{"compound": "CsRbTeSe", "space_group": "No. 156", "method": "PBEsol+D3(BJ)", "calculated band gap [eV]": 0.67}
{"compound": "Np", "space_group": "No. 129", "system": "+3.6% biaxial strain parallel to (001), zero out-of-plane strain", "method": "PBEsol+SOC", "density of states within about 0.2 eV of the Fermi level [states/eV per atom]": 3.142, "mean Fermi velocity [10⁵ m/s]": 1.340}
{"compound": "In5Ga2As2Sb5", "space_group": "No. 160", "method": "PET-OMat-S (machine-learned potential)", "lowest optical phonon at the zone centre (negative if imaginary) [cm⁻¹]": 20.53}
{"compound": "PbZrO3", "space_group": "Amm2", "method": "HSE06", "longest distance from Zr to its first shell of neighbours [Å]": 2.217}
{"compound": "C6HF2N3O6", "space_group": "C2", "system": "at 1.5 GPa", "method": "GW (G0W0 from r2SCAN)", "calculated smallest direct gap [eV]": 5.884}
{"compound": "V2CoNi2Si4", "space_group": "No. 156", "method": "PET-OMat-S (machine-learned potential)", "shear modulus (Hill average) [GPa]": 48.63, "Young's modulus (Hill average) [GPa]": 132.2, "elastic constant C11 [GPa]": 212.2, "elastic constant C12 [GPa]": 132.6, "elastic constant C13 [GPa]": 128.2, "elastic constant C33 [GPa]": 202.0}
{"compound": "Sc4AsSb2Bi", "space_group": "No. 10", "system": "under 1 GPa", "method": "PBEsol", "volume [Å³ per atom]": 23.4}
{"compound": "ZrCrAl6", "space_group": "P4/mmm", "method": "PBEsol", "lowest optical phonon at the zone centre (negative if imaginary) [cm⁻¹]": 150.8}
{"compound": "W7Co6", "space_group": "No. 166", "system": "(10-10)-plane biaxial strain: +1.2%", "method": "EAM (force field)", "energy relative to the unstrained cell [meV/atom]": 4.556, "mean in-plane stress, positive in tension [GPa]": 4.241}
{"compound": "Ta15Ru", "space_group": "No. 221", "method": "SCAN+rVV10", "calculated band gap [eV]": 0.00}
{"compound": "Sr2AlNbO6", "space_group": "No. 123", "system": "+2% strain along [001], no Poisson relaxation", "method": "HLE17", "calculated band gap [eV]": 0.77}
{"compound": "TaRe3S4Te4", "space_group": "No. 6", "method": "r2SCAN+D3(BJ)", "calculated band gap [eV]": 0.00}
{"compound": "CuAu-ordered InGaP2", "space_group": "P-4m2", "system": "-1.2% biaxial strain in the (001) plane", "method": "PBEsol", "lowest optical phonon at the zone centre (negative if imaginary) [cm⁻¹]": 76.35}
{"compound": "Cu3Au-type Ni3Sn", "system": "(001)-plane biaxial strain: +0.5%", "method": "HSE06", "remark": "doubtful: the average over energy may be far from the value at the Fermi level itself, and can even change the other way", "density of states within about 0.2 eV of the Fermi level [states/eV per atom]": 0.376}
{"compound": "Sn2Si2CGe3", "space_group": "No. 35", "method": "HSE06", "density of states within about 0.2 eV of the Fermi level [states/eV per atom]": 0.056}
{"compound": "HfZr4Zn5", "space_group": "No. 123", "method": "HSE06", "volume [Å³ per atom]": 18.4}